| Compound | Symmetry | Case | Method | Remark | Result | experiment |
|---|---|---|---|---|---|---|
| CuPt-ordered InAs₀.₅Sb₀.₅ | R3m, rhombohedral | selenium at the antimony position, 1 of 7 replaced | DFT-PBEsol | - | ΔE_sub -0.51 eV | - |
| C15 Mg₂La | - | - | DFT-r2SCAN | - | cell length a 8.783 Å | a = 8.73 Å (C15) |
| H4SnN2F2 | C2/m | sheet, 2 layers | rev-vdW-DF2 | doubtful | hole effective mass (harmonic mean over directions) 0.876 m₀ | - |
| SnMgSTe | R3m, rhombohedral | neutral sulfur-on-tellurium antisite defect, 28-atom supercell, elemental reference states | DFT-r2SCAN | doubtful: it includes the strain energy of another functional's geometry | energy of formation -0.69 eV | - |
| Au₃In | Pmmn, orthorhombic | (1 0 0) face, t_film = 9.4 Å | DFT-PBEsol | - | DOS near EF (about ±0.2 eV) 0.383 states/eV per atom | - |
| Sn₂GeSeTe₂ | P3m1, trigonal | (11-20) face, t_film = 8.5 Å | optB86b-vdW | - | EA 4.14 eV | - |
| Hf4C2N | F222 | - | revTPSS | - | DOS near EF (about ±0.4 eV) 0.389 states/eV per atom | - |
| ordered Mg₀.₅Zn₀.₅Se | P-4m2, tetragonal | - | DFT-PBE | - | average volume per atom 25.2 Å^3/atom | - |
| Ta₃Mo₅ | Im-3m, cubic | - | DFT (LDA) | - | average volume per atom 15.7 Å^3/atom | - |
| GeSiCSn | R3m, rhombohedral | (11-20) face, t_film = 3.7 Å | DFT-PBEsol | - | valence band maximum below the vacuum level 4.96 eV | - |
| ordered Ga₀.₂Al₀.₈Sb | Imm2, orthorhombic | (0 1 0) face, t_film = 10.9 Å | DFT-r2SCAN | - | mean NN distance 2.658 Å; separation of the film's two opposite outermost atomic planes 9.241 Å; shortest interatomic distance 2.640 Å | - |
| AgAuCd₂Sb₂ | R3m, rhombohedral | (11-20) face, t_film = 7.1 Å | DFT-PBE | - | mean NN distance 2.806 Å; separation of the film's two opposite outermost atomic planes 5.223 Å; shortest interatomic distance 2.718 Å | - |